{"compound": "ZrC", "space_group": "Fm-3m", "system": "Co migration by the vacancy mechanism, on Zr's site, paired with a vacancy of Zr, rich limits set by the pure elements or spontaneous vacancies, ignoring other compounds", "method": "RPBE on r2SCAN geometries", "remark": "the same calculation in r2SCAN missed its lab check; a lower path may be missing; diffusion in real samples may be far faster", "activation energy of diffusion with equilibrium vacancies (Zr-rich) [eV]": 8.35, "activation energy of diffusion with equilibrium vacancies (C-rich) [eV]": 7.48}
{"compound": "rutile stannic oxide", "space_group": "P42/mnm", "system": "point defect He_i, at the global minimum of its migration energy profile", "method": "HSE06", "remark": "not checked against measurements", "lowest principal value of the elastic dipole (positive if it expands the crystal) (charge 0) [eV]": 1.0, "middle principal value of the elastic dipole (positive if it expands the crystal) (charge 0) [eV]": 1.1, "highest principal value of the elastic dipole (positive if it expands the crystal) (charge 0) [eV]": 6.4}
{"compound": "beta-gallia", "system": "Hf_Ga-Vac_O, CN(Ga site) = 6 O at 2.00 Å on average, CN(O site) = 3 Ga at 1.87 Å on average, total moment 1 μ_B in the +2 charge state and 0 μ_B in the +1 charge state, using the metastable structure of the +2 charge state", "method": "HISS", "remark": "one charge is never the lowest (negative U); the pair isn't bound at some charges; such values missed their lab check", "emission width at 0 K (electron capture at charge +2) [eV]": 0.55}
{"compound": "amorphous InGaZnO4 with 6.9 OH per nm²", "system": "band of the twist of SiH2 bonded to two O (one mode per cell) at the reacting site after the step O-SiH3* + H2O → O-SiH2(OH)* + H2 (earlier: SiH3(NiPr2) binds at O-H and loses NiPr2 as HNiPr2), 1.2 nm² cell", "method": "PBEsol", "remark": "not checked against measurements; one small patch, and a learned potential made the glass; the product may have lower forms; rough, from few k-points", "infrared intensity (per cell, summed over both in-plane directions) [km/mol]": 9.4}